Relaxed structures from a DFT study of N on O's site next to a vacancy of Zn in InGaZnO4 (P2/m)

They can include metastable forms and reference structures, such as a clean host or a free molecule. Learned potentials proposed many of the starting structures, and made any amorphous part.

A periodic cell (Ga24In24NO95Zn23, charge +1, net moment 2 μB), relaxed in HSE06:
167
Lattice="-6.6269 -7.6318 8.5523 -6.6422 7.5823 -8.6074 -3.3892 -9.5682 -8.6349" pbc="T T T"
O -9.963 -1.926 -14.984
Ga -8.364 -2.915 -14.755
O -13.361 -5.785 -12.791
O -6.816 -5.794 -12.839
O -8.374 -2.922 -12.826
O -9.988 -0.065 -12.821
O -10.016 -5.791 -12.686
O -11.647 -2.898 -12.695
O -8.326 2.812 -12.633
In -11.659 -4.826 -11.698
In -8.406 -4.815 -11.668
In -10.015 -1.955 -11.682
In -6.712 -1.947 -11.715
In -8.341 0.895 -11.652
O -11.717 -6.75 -10.7
O -6.728 -3.868 -10.724
O -8.369 -1.028 -10.681
O -8.356 -6.726 -10.569
O -10.019 -3.851 -10.56
Zn -5.028 -6.7 -8.775
Zn -11.683 -6.734 -8.715
Zn -6.691 -3.856 -8.728
Zn -8.346 -1.01 -8.697
Ga -13.356 -9.625 -8.631
Ga -6.71 -9.585 -8.603
Ga -8.359 -6.723 -8.625
Ga -10.026 -3.862 -8.615
Ga -5.026 -1.028 -8.627
Ga -6.673 1.829 -8.583
Ga -8.318 4.689 -8.565
O -13.419 -7.728 -8.514
O -6.726 -7.681 -8.48
O -8.408 -4.832 -8.438
O -4.985 -4.781 -8.367
O -10.075 -1.973 -8.4
O -6.697 3.709 -8.381
O -9.968 -7.646 -8.332
O -11.613 -4.801 -8.311
O -6.638 -1.927 -8.314
O -8.289 0.92 -8.281
O -13.399 -9.582 -6.515
O -6.727 -9.566 -6.485
O -15.04 -6.739 -6.547
O -8.366 -6.728 -6.493
O -10.043 -3.888 -6.458
O -3.386 -3.88 -6.496
O -5.025 -1.065 -6.474
O -11.709 -1.014 -6.451
O -9.889 -9.506 -6.353
O -11.605 -6.701 -6.384
O -4.949 -6.659 -6.357
O -13.265 -3.855 -6.379
O -6.592 -3.826 -6.353
O -6.688 1.811 -6.439
O -8.344 4.69 -6.424
O -8.256 -0.971 -6.322
O -9.906 1.91 -6.311
O -4.966 4.753 -6.338
Ga -8.302 -10.535 -6.153
Zn -11.633 -10.35 -6.153
Ga -9.968 -7.63 -6.179
Ga -3.354 -7.634 -6.152
Ga -11.64 -4.82 -6.171
Ga -4.984 -4.79 -6.155
Ga -6.645 -1.95 -6.162
Zn -5.04 -10.516 -6.077
Zn -13.342 -7.64 -6.097
Zn -6.661 -7.645 -6.096
Zn -8.32 -4.792 -6.108
Zn -9.992 -1.945 -6.093
Ga -8.306 0.916 -6.148
Zn -3.353 -1.979 -5.986
Zn -5.059 0.825 -5.984
Zn -6.68 3.748 -6.032
O -11.664 -10.541 -4.227
O -8.325 -10.532 -4.192
O -10.001 -7.653 -4.227
O -11.65 -4.84 -4.218
O -4.981 -4.788 -4.211
O -13.28 -2.002 -4.199
O -6.639 -1.937 -4.21
O -8.307 0.922 -4.199
O -13.295 -7.655 -4.122
O -6.651 -7.642 -4.108
O -8.298 -4.798 -4.116
O -9.963 -1.957 -4.104
O -11.562 0.838 -4.06
O -3.343 -1.955 -4.016
O -4.992 0.896 -4.014
In -11.75 -12.423 -3.226
In -9.983 -3.886 -3.15
In -8.307 -0.986 -3.159
In -9.995 -9.581 -3.143
In -6.66 -9.524 -3.07
In -11.643 -6.73 -3.07
In -8.337 -6.713 -3.132
In -4.997 -6.697 -3.138
In -13.288 -3.892 -3.066
In -6.636 -3.839 -3.146
In -9.951 1.849 -3.072
In -8.232 -12.369 -3.014
In -3.355 -3.846 -2.974
In -11.603 -1.062 -3.046
In -4.999 -1.008 -2.971
In -1.686 -1.025 -3.019
In -6.651 1.864 -3.032
In -3.342 1.853 -3.024
O -11.622 -14.315 -2.274
O -8.427 -14.312 -2.092
O -10.03 -11.582 -2.15
O -6.635 -11.426 -2.051
O -8.362 -8.605 -2.089
O -11.653 -8.669 -2.035
O -13.298 -5.796 -1.974
O -9.97 -5.759 -2.038
O -6.669 -5.751 -2.027
O -3.395 -5.787 -2.042
O -11.601 -2.979 -2.037
O -8.329 -2.895 -2.027
O -5.056 -2.928 -2.006
O -6.718 -0.068 -2.038
O -5.013 -8.547 -1.933
O -1.658 -2.898 -1.906
O -9.913 -0.086 -1.923
O -3.31 -0.025 -1.914
Ga -6.67 -5.697 -0.164
Ga -8.248 -2.913 -0.186
Ga -8.382 -14.335 -0.077
Ga -10.015 -11.507 -0.096
Zn -6.671 -11.451 -0.059
Zn -8.329 -8.606 -0.098
Zn -9.945 -5.78 -0.054
Zn -3.356 -5.734 -0.058
Zn -11.598 -2.934 -0.051
Zn -6.618 -0.019 -0.067
O -8.403 -12.456 0.021
O -10.04 -9.638 0.048
Ga -5.046 -8.571 0.011
O -11.678 -6.777 0.118
Zn -5.011 -2.894 0.083
O -9.973 -15.263 0.181
O -6.746 -3.888 0.183
O -1.717 -1.01 0.225
O -6.631 -9.511 0.301
O -5.138 -6.663 0.309
O -3.266 -3.82 0.285
O -11.554 -0.995 0.296
O -4.929 -0.917 0.275
O -8.172 -6.636 0.425
O -8.332 -1.128 0.395
O -9.738 -3.772 0.55
O -8.277 -8.608 2.249
O -9.985 -5.822 2.239
O -4.833 -2.775 2.233
Ga -6.646 -9.555 2.468
Ga -8.36 -6.744 2.488
O -6.757 -5.6 2.52
Ga -10.094 -3.979 2.483
Ga -3.328 -3.782 2.491
Zn -8.335 -12.411 2.561
Zn -4.95 -6.668 2.557
O -7.612 -3.732 3.37
N -6.739 -4.667 3.542
O -8.362 -6.782 4.411
In -6.619 -5.86 5.53
O -6.65 -7.719 6.535
Zn -6.634 -7.655 8.53

A periodic cell (Ga24In24NO95Zn23, charge +2, net moment 1 μB), relaxed in HSE06:
167
Lattice="-6.6269 -7.6318 8.5523 -6.6422 7.5823 -8.6074 -3.3892 -9.5682 -8.6349" pbc="T T T"
O -9.865 -1.988 -15.017
Ga -8.368 -2.93 -14.573
O -9.975 -0.101 -12.885
O -13.375 -5.81 -12.807
O -6.741 -5.751 -12.817
O -11.621 -2.929 -12.794
O -9.959 -5.753 -12.702
O -8.303 -2.949 -12.739
O -8.312 2.811 -12.634
In -11.675 -4.819 -11.759
In -10.009 -1.974 -11.756
In -8.35 0.866 -11.721
In -8.365 -4.838 -11.579
In -6.675 -1.94 -11.569
O -11.689 -6.727 -10.725
O -8.399 -1.026 -10.669
O -8.363 -6.748 -10.559
O -6.705 -3.876 -10.645
O -10.034 -3.839 -10.563
Ga -13.154 -9.467 -8.686
Zn -11.629 -6.652 -8.743
Zn -5.022 -6.733 -8.698
Zn -8.344 -1.007 -8.682
Ga -6.704 -9.608 -8.612
Ga -8.363 -6.729 -8.603
Ga -10.029 -3.869 -8.615
Zn -6.688 -3.862 -8.648
Ga -5.027 -1.003 -8.571
Ga -6.708 1.801 -8.586
O -6.753 -7.715 -8.452
O -13.343 -7.64 -8.495
O -8.42 -4.841 -8.469
O -10.113 -1.963 -8.353
O -6.762 3.682 -8.433
O -9.981 -7.631 -8.321
O -11.641 -4.753 -8.301
O -4.981 -4.777 -8.296
O -6.636 -1.916 -8.323
O -8.311 0.918 -8.264
O -13.501 -9.691 -6.743
O -14.965 -6.744 -6.492
O -8.389 -6.729 -6.487
O -10.024 -3.919 -6.466
O -4.927 4.842 -6.496
O -6.757 -9.583 -6.438
O -9.97 -9.532 -6.374
O -3.391 -3.89 -6.45
O -5.063 -1.022 -6.44
O -6.714 1.831 -6.401
O -8.355 4.636 -6.421
Ga -3.324 -7.662 -6.293
O -11.601 -6.677 -6.33
O -4.97 -6.678 -6.305
O -13.243 -3.81 -6.28
O -6.62 -3.817 -6.347
O -8.245 -0.966 -6.336
Ga -8.345 -10.515 -6.189
Zn -4.995 -10.516 -6.247
Ga -9.986 -7.65 -6.161
Ga -4.999 -4.804 -6.169
O -9.945 1.852 -6.247
Zn -11.683 -10.524 -6.123
Zn -13.311 -7.682 -6.113
Zn -6.679 -7.656 -6.115
Ga -11.639 -4.797 -6.123
Zn -9.926 -1.99 -6.128
Zn -3.364 -1.958 -6.082
Ga -6.65 -1.944 -6.109
Ga -8.316 0.908 -6.102
Zn -8.321 -4.813 -6.032
Zn -4.996 0.913 -6.035
Zn -6.651 3.771 -6.04
O -11.668 -1.074 -5.921
O -10.011 -13.264 -4.156
O -8.377 -10.52 -4.243
O -9.988 -7.664 -4.216
O -11.642 -4.784 -4.162
O -5.02 -4.788 -4.211
O -6.657 -1.956 -4.169
O -11.689 -10.477 -4.147
O -13.282 -7.721 -4.133
O -6.678 -7.641 -4.123
O -8.287 -4.822 -4.052
O -9.777 -2.056 -4.097
O -3.418 -1.982 -4.092
O -8.351 0.886 -4.145
O -4.957 0.929 -4.049
O -11.708 0.883 -3.904
In -11.512 -1.141 -3.492
In -6.68 -9.575 -3.228
In -4.999 -6.713 -3.219
In -11.693 -12.388 -3.135
In -8.343 -12.378 -3.089
In -10.001 -9.564 -3.117
In -11.646 -6.73 -3.118
In -8.316 -6.736 -3.074
In -6.65 -3.869 -3.061
In -1.841 -1.062 -3.109
In -6.642 1.882 -3.083
In -13.316 -3.894 -3.014
In -9.941 -3.904 -3.019
In -3.379 -3.884 -3.048
In -8.274 -1.012 -3.017
In -5.027 -0.996 -3.049
In -9.97 1.874 -3.022
In -3.333 1.89 -3.032
O -11.691 -14.342 -2.154
O -6.678 -11.429 -2.121
O -8.32 -8.657 -2.097
O -5.022 -8.609 -2.063
O -9.998 -5.811 -2.06
O -3.401 -5.818 -2.089
O -11.628 -2.829 -2.07
O -6.662 -0.02 -2.053
O -8.381 -14.297 -1.999
O -10.022 -11.454 -1.994
O -11.627 -8.615 -1.967
O -13.302 -5.821 -1.981
O -6.627 -5.791 -1.953
O -5.028 -2.915 -2.037
O -8.284 -2.922 -1.907
O -1.728 -2.884 -1.92
O -10 -0.096 -1.91
O -3.315 -0.036 -1.949
O -12.92 -0.236 -1.058
N -12.221 -0.676 -0.281
Ga -5.018 -8.606 -0.215
Zn -6.668 -11.412 -0.136
Zn -8.303 -8.631 -0.129
Zn -9.952 -5.823 -0.082
Zn -3.365 -5.782 -0.112
Zn -11.655 -3.123 -0.117
Zn -4.98 -2.893 -0.054
Zn -6.583 0.008 -0.07
Ga -8.367 -14.275 -0.036
Ga -10.008 -11.483 -0.042
Ga -6.655 -5.789 -0.044
Ga -8.301 -2.922 0.013
Ga -1.746 -2.897 0.037
O -8.36 -12.391 0.13
O -10.022 -9.591 0.186
O -11.695 -6.748 0.199
O -6.7 -3.926 0.238
O -8.295 -1.013 0.177
O -9.943 -15.135 0.289
O -5.072 -6.805 0.284
O -8.234 -6.707 0.34
O -9.911 -3.869 0.282
O -3.314 -3.881 0.332
O -1.821 -1.075 0.255
O -4.934 -0.947 0.314
O -6.545 -9.468 0.392
O -8.362 -2.889 2.111
O -8.254 -8.58 2.345
O -6.684 -5.771 2.276
O -9.87 -5.729 2.307
O -4.909 -2.832 2.254
Ga -9.942 -3.833 2.444
Zn -8.313 -12.407 2.537
Ga -6.644 -9.534 2.474
Ga -8.266 -6.706 2.484
Zn -6.628 -3.805 2.487
Ga -3.321 -3.837 2.487
Zn -4.997 -6.699 2.557
O -8.217 -6.755 4.52
O -6.748 -9.525 4.554
In -6.647 -5.55 5.431

A periodic cell (Ga24In24NO95Zn23, net moment 1 μB), relaxed in HSE06:
167
Lattice="-6.6269 -7.6318 8.5523 -6.6422 7.5823 -8.6074 -3.3892 -9.5682 -8.6349" pbc="T T T"
O -9.923 -1.959 -14.849
Ga -8.4 -2.908 -14.545
O -13.374 -5.808 -12.827
O -6.722 -5.766 -12.789
O -10.001 -0.066 -12.816
O -9.962 -5.764 -12.692
O -11.649 -2.921 -12.744
O -8.331 -2.944 -12.686
O -8.304 2.824 -12.645
In -11.673 -4.823 -11.753
In -10.033 -1.958 -11.704
In -8.348 0.875 -11.713
In -8.363 -4.84 -11.592
In -6.685 -1.952 -11.578
O -11.687 -6.725 -10.727
O -8.387 -1.017 -10.653
O -8.354 -6.752 -10.555
O -10.036 -3.865 -10.552
O -6.699 -3.889 -10.63
Zn -5.023 -6.757 -8.674
Zn -11.68 -6.717 -8.739
Zn -8.347 -1.003 -8.675
Ga -6.724 -9.611 -8.61
Ga -8.375 -6.751 -8.605
Ga -10.037 -3.881 -8.614
Zn -6.685 -3.873 -8.643
Ga -5.02 -0.997 -8.575
Ga -6.682 1.844 -8.595
O -13.39 -7.692 -8.482
O -6.764 -7.72 -8.445
O -8.423 -4.859 -8.44
O -10.08 -1.99 -8.389
O -6.75 3.716 -8.415
O -9.99 -7.655 -8.332
O -11.648 -4.787 -8.297
O -4.98 -4.789 -8.286
O -6.628 -1.918 -8.304
O -8.289 0.934 -8.265
O -13.506 -9.674 -6.597
O -8.404 -6.752 -6.479
O -10.038 -3.91 -6.466
O -10.001 -9.555 -6.371
O -6.784 -9.583 -6.431
O -14.98 -6.753 -6.432
O -11.618 -6.709 -6.366
O -3.401 -3.883 -6.43
O -6.618 -3.822 -6.351
O -11.687 -1.033 -6.378
O -5.053 -1.01 -6.438
O -6.68 1.847 -6.438
O -8.35 4.653 -6.391
O -4.935 4.84 -6.36
Ga -3.337 -7.661 -6.255
O -4.991 -6.679 -6.288
O -13.246 -3.803 -6.285
O -8.252 -0.966 -6.339
O -9.936 1.868 -6.284
Ga -8.369 -10.515 -6.184
Zn -5.01 -10.501 -6.233
Ga -10.007 -7.673 -6.175
Ga -11.65 -4.822 -6.163
Zn -11.741 -10.517 -6.128
Zn -13.327 -7.721 -6.11
Zn -6.689 -7.665 -6.077
Zn -8.332 -4.82 -6.073
Ga -5.002 -4.81 -6.143
Zn -9.97 -1.967 -6.103
Ga -6.647 -1.941 -6.14
Zn -3.353 -1.949 -6.068
Ga -8.291 0.926 -6.149
Zn -4.98 0.927 -6.037
Zn -6.639 3.784 -6.044
O -8.377 -10.526 -4.233
O -9.997 -7.68 -4.228
O -11.642 -4.851 -4.226
O -5.02 -4.789 -4.189
O -6.639 -1.958 -4.196
O -8.276 0.929 -4.218
O -10.005 -13.32 -4.135
O -11.684 -10.503 -4.126
O -13.282 -7.72 -4.113
O -6.668 -7.646 -4.088
O -8.282 -4.817 -4.089
O -9.89 -1.985 -4.113
O -3.363 -1.955 -4.076
O -13.29 -1.89 -4.106
O -4.936 0.932 -4.05
O -11.689 0.871 -3.986
In -6.68 -9.573 -3.151
In -11.683 -12.417 -3.124
In -8.348 -12.398 -3.101
In -10.009 -9.579 -3.123
In -11.649 -6.74 -3.113
In -8.325 -6.734 -3.09
In -5.006 -6.711 -3.123
In -13.285 -3.898 -3.075
In -9.95 -3.905 -3.105
In -6.656 -3.859 -3.058
In -3.362 -3.866 -3.053
In -11.512 -1.075 -3.113
In -8.261 -0.996 -3.108
In -4.997 -0.989 -3.05
In -1.754 -1.049 -3.068
In -9.94 1.876 -3.091
In -6.63 1.88 -3.074
In -3.31 1.884 -3.028
O -11.671 -14.364 -2.129
O -6.697 -11.465 -2.113
O -8.352 -8.651 -2.102
O -9.989 -5.812 -2.091
O -3.378 -5.775 -2.068
O -11.604 -3.017 -2.128
O -9.833 -0.001 -2.054
O -6.646 -0.037 -2.073
O -8.358 -14.308 -2.003
O -10.015 -11.471 -1.985
O -11.63 -8.629 -1.964
O -5.033 -8.606 -1.966
O -13.303 -5.814 -1.986
O -6.659 -5.765 -1.953
O -8.306 -2.909 -1.955
O -5.019 -2.905 -2.044
O -1.69 -2.878 -1.94
O -3.295 -0.038 -1.947
O -12.521 -0.418 -1.315
N -11.766 -0.872 -0.31
Zn -6.685 -11.437 -0.133
Zn -8.328 -8.612 -0.132
Zn -3.359 -5.754 -0.091
Zn -9.974 -5.75 -0.115
Zn -11.714 -2.865 -0.11
Zn -4.997 -2.878 -0.056
Ga -10.033 0.013 -0.101
Zn -6.685 -0.027 -0.084
Ga -8.376 -14.323 -0.04
Ga -10.01 -11.498 -0.035
Ga -5.039 -8.603 -0.041
Ga -6.68 -5.756 -0.027
Ga -8.362 -2.89 -0.017
Ga -1.713 -2.867 0.021
O -8.375 -12.428 0.156
O -10.031 -9.605 0.19
O -11.681 -6.744 0.177
O -5.08 -6.735 0.218
O -6.74 -3.88 0.208
O -8.424 -1.001 0.17
O -9.953 -15.142 0.332
O -6.628 -9.511 0.325
O -8.271 -6.682 0.322
O -9.97 -3.818 0.304
O -3.301 -3.837 0.326
O -1.842 -1.064 0.274
O -4.975 -0.93 0.307
O -8.365 -2.889 2.137
O -6.691 -5.757 2.215
O -8.253 -8.563 2.333
O -9.865 -5.714 2.326
O -4.924 -2.832 2.252
Ga -9.956 -3.814 2.446
Zn -8.313 -12.414 2.521
Ga -6.638 -9.521 2.488
Ga -8.267 -6.692 2.479
Zn -6.65 -3.799 2.504
Ga -3.316 -3.82 2.464
Zn -4.999 -6.688 2.58
O -8.189 -6.754 4.525
In -6.604 -5.613 5.507

A periodic cell (Ga24In24NO95Zn23, charge -2, net moment 1 μB), relaxed in HSE06:
167
Lattice="-6.6269 -7.6318 8.5523 -6.6422 7.5823 -8.6074 -3.3892 -9.5682 -8.6349" pbc="T T T"
O -9.871 -1.901 -14.725
O -13.353 -5.811 -12.843
O -6.689 -5.795 -12.796
O -8.281 -2.957 -12.824
O -11.663 -2.926 -12.785
O -10.006 -5.782 -12.723
O -8.313 2.8 -12.682
In -9.991 -1.967 -11.889
In -11.673 -4.814 -11.77
In -8.356 -4.82 -11.722
In -6.685 -1.974 -11.69
In -8.349 0.888 -11.695
O -11.696 -6.723 -10.716
O -6.71 -3.886 -10.668
O -8.387 -1.046 -10.723
O -8.381 -6.712 -10.586
O -10.011 -3.853 -10.622
Zn -5.019 -6.769 -8.67
Zn -11.666 -6.718 -8.728
Ga -10.024 -3.862 -8.693
Zn -6.691 -3.867 -8.689
Zn -8.359 -1.015 -8.747
Ga -13.331 -9.606 -8.62
Ga -14.979 -6.747 -8.619
Ga -8.376 -6.724 -8.644
Ga -5.034 -1.014 -8.591
Ga -6.696 1.845 -8.593
O -13.356 -7.715 -8.452
O -6.785 -7.697 -8.429
O -8.429 -4.84 -8.436
O -10.069 -1.995 -8.42
O -6.728 3.714 -8.393
O -9.969 -7.65 -8.334
O -11.608 -4.778 -8.326
O -4.987 -4.776 -8.291
O -6.651 -1.917 -8.302
O -8.297 0.908 -8.306
O -6.723 -9.614 -6.465
O -8.392 -6.733 -6.46
O -13.296 -9.583 -6.435
O -14.943 -6.739 -6.448
O -11.569 -6.666 -6.357
O -10.032 -3.873 -6.433
O -3.41 -3.87 -6.426
O -11.695 -1.03 -6.419
O -5.063 -1.03 -6.433
O -6.725 1.83 -6.449
O -8.363 4.717 -6.442
Ga -14.931 -10.534 -6.301
Zn -4.905 -10.443 -6.349
O -9.932 -9.533 -6.348
Ga -3.315 -7.626 -6.25
O -4.992 -6.667 -6.303
O -13.224 -3.806 -6.323
O -6.63 -3.817 -6.35
O -8.281 -0.97 -6.324
O -9.93 1.88 -6.331
O -4.924 4.735 -6.271
Ga -8.32 -10.523 -6.185
Ga -9.978 -7.66 -6.155
Ga -5.015 -4.8 -6.153
Zn -11.636 -10.545 -6.091
Zn -13.276 -7.67 -6.075
Zn -6.682 -7.68 -6.103
Ga -11.622 -4.792 -6.147
Zn -8.343 -4.805 -6.066
Ga -6.673 -1.939 -6.144
Ga -8.32 0.91 -6.137
Zn -5.007 0.923 -6.067
Zn -6.66 3.79 -6.081
Zn -9.999 -1.948 -6.043
Zn -3.345 -1.935 -6.028
O -8.355 -10.538 -4.229
O -9.997 -7.674 -4.207
O -3.358 -7.581 -4.223
O -11.649 -4.821 -4.199
O -5.04 -4.782 -4.2
O -6.689 -1.95 -4.198
O -8.326 0.915 -4.194
O -9.996 -13.412 -4.081
O -11.613 -10.546 -4.097
O -13.264 -7.674 -4.089
O -6.678 -7.644 -4.104
O -8.316 -4.795 -4.074
O -13.324 -1.931 -4.136
O -5.003 0.951 -4.095
O -9.986 -1.932 -4.046
O -3.335 -1.917 -4.047
O -11.622 0.908 -4.024
In -6.662 -9.577 -3.154
In -11.665 -12.455 -3.098
In -8.345 -12.434 -3.111
In -9.987 -9.587 -3.096
In -11.646 -6.73 -3.082
In -8.33 -6.722 -3.085
In -5.013 -6.71 -3.118
In -13.316 -3.885 -3.088
In -9.989 -3.861 -3.073
In -6.677 -3.852 -3.059
In -3.372 -3.86 -3.086
In -8.329 -0.99 -3.07
In -5.035 -0.98 -3.093
In -9.955 1.874 -3.051
In -6.653 1.886 -3.079
In -3.345 1.88 -3.055
In -11.645 -1.002 -2.978
In -1.734 -0.999 -2.923
O -11.72 -14.367 -2.103
O -6.695 -11.478 -2.122
O -8.34 -8.647 -2.101
O -10.001 -5.787 -2.079
O -3.391 -5.767 -2.072
O -11.663 -2.951 -2.067
O -5.043 -2.898 -2.068
O -6.693 -0.031 -2.08
O -8.332 -14.31 -1.962
O -9.989 -11.491 -1.972
O -11.642 -8.643 -1.975
O -5.002 -8.618 -2.016
O -13.304 -5.8 -1.979
O -6.666 -5.764 -1.963
O -1.738 -3.02 -1.959
O -3.491 0.02 -1.971
O -8.323 -2.901 -1.945
O -9.937 -0.027 -1.934
O -0.836 -0.478 -1.086
Zn -6.665 -11.444 -0.139
Zn -8.319 -8.625 -0.112
Ga -5.026 -8.613 -0.087
Zn -9.972 -5.767 -0.093
Zn -3.358 -5.741 -0.093
Zn -11.657 -2.868 -0.08
Zn -4.992 -2.88 -0.082
Zn -6.627 -0.021 -0.093
Ga -10.003 -11.5 -0.028
Ga -6.677 -5.769 -0.017
Ga -8.325 -2.904 0.005
Ga -1.695 -2.862 -0.026
N -1.657 -0.95 0.044
Ga -3.326 -0.024 -0.035
O -8.361 -12.419 0.182
O -10.044 -9.609 0.17
O -11.698 -6.76 0.174
O -5.071 -6.747 0.179
O -6.712 -3.891 0.187
O -8.314 -1.024 0.199
O -9.934 -15.115 0.348
O -6.607 -9.522 0.271
O -8.27 -6.693 0.282
O -9.917 -3.843 0.304
O -3.301 -3.82 0.33
O -4.946 -0.945 0.326
O -11.42 -1.026 0.382
O -6.696 -5.782 2.164
O -8.332 -2.921 2.158
O -8.248 -8.58 2.255
O -9.884 -5.741 2.271
O -4.933 -2.843 2.277
Ga -9.94 -3.845 2.442
Ga -3.305 -3.802 2.448
Zn -8.303 -12.4 2.499
Ga -6.634 -9.523 2.511
Ga -8.281 -6.708 2.5
Zn -4.993 -6.691 2.58
Zn -6.633 -3.845 2.567
O -8.281 -6.737 4.457
In -6.636 -5.742 5.624

A periodic cell (Ga24In24NO95Zn23, charge -1, net moment 2 μB), relaxed in HSE06:
167
Lattice="-6.6269 -7.6318 8.5523 -6.6422 7.5823 -8.6074 -3.3892 -9.5682 -8.6349" pbc="T T T"
O -9.956 -1.943 -14.932
O -13.314 -5.808 -12.818
O -6.712 -5.779 -12.821
O -8.356 -2.927 -12.801
O -10.01 -0.071 -12.792
O -9.999 -5.774 -12.691
O -11.652 -2.929 -12.698
O -8.327 2.822 -12.652
In -11.677 -4.842 -11.69
In -8.348 -4.831 -11.693
In -10.006 -1.98 -11.694
In -6.684 -1.971 -11.682
In -8.338 0.89 -11.68
O -11.694 -6.761 -10.693
O -6.695 -3.893 -10.694
O -8.359 -1.034 -10.68
O -8.363 -6.727 -10.568
O -10.004 -3.883 -10.567
Zn -11.674 -6.737 -8.712
Zn -5.041 -6.709 -8.703
Zn -6.679 -3.87 -8.713
Zn -8.331 -1.018 -8.695
Ga -13.372 -9.593 -8.648
Ga -6.716 -9.572 -8.617
Ga -8.365 -6.731 -8.626
Ga -10.013 -3.889 -8.624
Ga -11.655 -1.054 -8.621
Ga -5.042 -1.011 -8.597
Ga -6.685 1.846 -8.605
O -13.393 -7.719 -8.423
O -6.755 -7.69 -8.417
O -8.398 -4.85 -8.418
O -10.043 -2.013 -8.418
O -6.721 3.722 -8.41
O -9.965 -7.639 -8.315
O -11.618 -4.799 -8.322
O -4.986 -4.78 -8.276
O -6.634 -1.943 -8.293
O -8.27 0.91 -8.294
O -13.365 -9.64 -6.488
O -6.732 -9.57 -6.463
O -15.024 -6.769 -6.47
O -10.038 -3.891 -6.457
O -11.683 -1.029 -6.457
O -8.324 4.69 -6.451
O -9.94 -9.55 -6.375
O -11.596 -6.693 -6.356
O -8.387 -6.739 -6.45
O -3.408 -3.862 -6.417
O -13.249 -3.841 -6.355
O -5.059 -1.017 -6.426
O -6.7 1.838 -6.428
O -9.902 1.9 -6.35
O -4.963 -6.665 -6.315
O -6.613 -3.817 -6.302
O -8.261 -0.968 -6.326
O -4.925 4.769 -6.315
Ga -14.97 -10.552 -6.196
Ga -9.984 -7.672 -6.159
Ga -11.638 -4.812 -6.157
Zn -11.63 -10.597 -6.107
Ga -8.323 -10.527 -6.146
Zn -5.039 -10.522 -6.083
Zn -13.315 -7.701 -6.109
Zn -6.679 -7.65 -6.055
Ga -3.354 -7.645 -6.131
Zn -8.333 -4.807 -6.058
Ga -4.998 -4.787 -6.116
Zn -9.984 -1.95 -6.058
Ga -6.651 -1.937 -6.114
Ga -8.301 0.918 -6.132
Zn -3.355 -1.931 -6.013
Zn -4.996 0.919 -6.033
Zn -6.631 3.776 -6.044
O -8.341 -10.505 -4.212
O -9.996 -7.677 -4.217
O -11.648 -4.815 -4.217
O -5.005 -4.791 -4.166
O -13.298 -1.958 -4.227
O -6.655 -1.934 -4.168
O -8.308 0.911 -4.189
O -9.982 -13.375 -4.056
O -11.64 -10.52 -4.129
O -13.293 -7.678 -4.12
O -6.655 -7.63 -4.061
O -8.311 -4.793 -4.069
O -9.939 -1.946 -4.068
O -11.591 0.917 -4.106
O -3.349 -1.927 -4.018
O -4.964 0.927 -4.047
In -11.635 -12.464 -3.17
In -8.369 -12.444 -3.149
In -10 -9.585 -3.101
In -6.684 -9.574 -3.09
In -11.654 -6.73 -3.115
In -8.336 -6.713 -3.064
In -13.302 -3.865 -3.112
In -9.984 -3.857 -3.062
In -6.66 -3.843 -3.093
In -11.634 -0.987 -3.105
In -1.674 -0.952 -3.06
In -9.959 1.868 -3.074
In -6.638 1.878 -3.068
In -3.32 1.89 -3.057
In -5.011 -6.703 -3.047
In -3.351 -3.831 -2.993
In -8.311 -0.985 -3.048
In -4.995 -0.982 -2.993
O -11.721 -14.376 -2.119
O -6.721 -11.497 -2.1
O -8.355 -8.637 -2.093
O -10.023 -5.783 -2.106
O -3.36 -5.769 -2.062
O -11.669 -2.902 -2.11
O -6.675 -0.026 -2.06
O -8.326 -14.35 -1.969
O -10.002 -11.455 -1.97
O -11.657 -8.633 -1.989
O -5.015 -8.632 -1.963
O -13.302 -5.778 -1.996
O -5.061 -2.918 -1.984
O -9.977 -0.031 -1.964
O -6.665 -5.729 -1.926
O -8.295 -2.903 -1.929
O -1.662 -2.849 -1.937
O -3.309 -0.005 -1.933
Zn -6.691 -11.479 -0.118
Zn -8.349 -8.655 -0.107
Zn -10.002 -5.773 -0.115
Zn -3.336 -5.746 -0.069
Zn -11.664 -2.892 -0.118
Zn -6.64 -0.013 -0.066
Ga -8.365 -14.335 -0.049
Ga -10.019 -11.488 -0.049
Ga -6.688 -5.866 0.043
Ga -8.421 -2.858 0.041
Ga -1.682 -2.873 0.015
O -5.028 -6.773 0.137
Zn -4.992 -2.879 0.097
O -8.374 -0.967 0.137
O -8.407 -12.457 0.181
O -10.066 -9.613 0.173
O -11.715 -6.768 0.154
O -8.333 -6.737 0.227
N -6.749 -3.898 0.152
O -9.998 -3.845 0.213
O -3.251 -3.821 0.246
O -1.715 -0.984 0.215
O -9.964 -15.255 0.273
O -6.622 -9.543 0.29
O -11.58 -0.954 0.277
O -4.928 -0.898 0.256
O -6.705 -5.823 2.015
O -8.393 -2.897 2.013
O -9.915 -5.72 2.22
O -4.778 -2.759 2.2
O -8.27 -8.579 2.254
Ga -6.645 -9.533 2.439
Ga -8.292 -6.674 2.43
Ga -9.924 -3.84 2.432
Zn -8.329 -12.413 2.519
Zn -5.011 -6.624 2.526
Ga -3.3 -3.795 2.49
O -8.304 -6.694 4.364
In -6.632 -5.692 5.464
O -6.661 -7.617 6.492
Zn -6.637 -7.614 8.474
